adsorbed H₂Se on bare Cu(111), molecular adsorption, coverage 1.14 nm⁻² by vdW-DF2 => shortest Se(adsorbate)-Cu(surface) bond length 2.84 Å